Computed values

Formula; Space group; Theory; Remark; Result
C₁₀H₁₇NO₆; P2₁; r²SCAN+rVV10 shifted to the HSE06 gap; -; "lowest photon energy with direct absorption coefficient α_dir ≥ 1 μm⁻¹ 6.34 eV; calculated optical absorption onset relative to Eg 0.05 eV; lowest photon energy with direct absorption coefficient α_dir ≥ 10 μm⁻¹ 6.35 eV; α at 589 nm (direct transitions only) 0.00 per μm; ideal PCE at 0.5 μm absorber thickness (direct transitions only) 0.0 %"
Cs₂Ag₂ZrSe₂S₂; C2; r²SCAN+rVV10; -; average electron effective mass 0.62 m_0
C₃₈H₃₂Cl₄Si₂; P-1; r²SCAN+rVV10 shifted to the HSE06 gap; -; "lowest photon energy with direct absorption coefficient α_dir ≥ 1 μm⁻¹ 4.31 eV; calculated optical absorption onset relative to Eg 0.21 eV; lowest photon energy with direct absorption coefficient α_dir ≥ 10 μm⁻¹ 4.79 eV; α at 589 nm (direct transitions only) 0.00 per μm; ideal PCE at 0.5 μm absorber thickness (direct transitions only) 0.0 %"
Co₂Al₂Ge; P-3m1; r2SCAN; -; D(EF) 0.59 per eV per atom
Sc2Pd4Zn3; C2/m; r2SCAN; -; "interband imaginary permittivity ε″ at 3 eV 11; interband imaginary permittivity ε″ at 5 eV 8.3"
Y3In2Ga3O12; Ia-3d; r2SCAN; -; "electric field gradient (EFG) Vzz at yttrium nuclei -4.23 ×10²¹ V/m²; asymmetry parameter of the electric field gradient at Y 0.57; electric field gradient (EFG) Vzz at indium nuclei -3.41 ×10²¹ V/m²; asymmetry parameter of the electric field gradient at In 0.00; magnitude of e²qQ/h at the In site 63.6 MHz; frequency of the uppermost In NQR line 10.6 MHz"
Au₉Sn; C2/m; r2SCAN; -; volume 18 A^3/atom
Tl₃La₂DySe₆; C2/m; HSE06; 4f levels left out; "calculated minimum direct band gap 2.32 eV; calculated energy gap including spin-orbit interaction 1.85 eV; calculated smallest same-k valence-to-conduction gap with SOC 2.22 eV"